Task: estimate the r2SCAN+rVV10 result for hexagonal Nb<sub>3</sub>S<sub>4</sub>(10-10) on top of cubic PtP<sub>2</sub>(110).
Answer: d<sub>min</sub> (film–substrate) 2.16 angstrom and interface dipole Δ -1.45 eV

Task: estimate the r2SCAN+rVV10 result for I41/amd Mo2N(001) on P42/mnm FeGa3(001) (remark: this method failed a lab check: work of separation).
Answer: separation work 2.91 J/m2

Q: What does r2SCAN+rVV10 give for Fd-3m LaPt2(111) on Fm-3m Pt(111)?
A: The separation work is 4.16 J/m2, the d<sub>min</sub> (film–substrate) is 2.57 angstrom and the work function difference (film minus the substrate) is -2.40 eV.

Q: What does r2SCAN+rVV10 give for cubic RuAl(111) on top of hexagonal MoS<sub>2</sub>(0001)?
A: The d<sub>min</sub> (film–substrate) is 2.23 angstrom and the interface dipole Δ is -0.54 eV.

Q: What does r²SCAN give for PdSi on top of c-BN(001)?
A: The specific interface energy γ<sub>i</sub> is 4.18 J/m2.

Q: What does r2SCAN+rVV10 give for rock-salt HoAs(100) on top of β-PbF<sub>2</sub>(110) (remark: this method failed a lab check: work of separation)?
A: The separation work is 1.16 J/m2.

Q: What does r²SCAN give for Mo-for-Ti substitution at the C49-TiSi<sub>2</sub>(010)//Si(001) interface (0.84 x 10^14 cm^-2) (remark: an idealized interface; this method failed its lab check)?
A: The Schottky barrier height change for electrons relative to the clean interface is -0.01 eV.

Task: estimate the HSE06 result for substitutional Pt on the Ti site at the TiN(001)/Si(001) interface (1.35 x 10^14 cm^-2) (remark: an idealized interface; the same calculation in r2SCAN failed its lab check).
Answer: Φ<sub>Bn</sub> 0.84 eV and hole Schottky barrier height 0.31 eV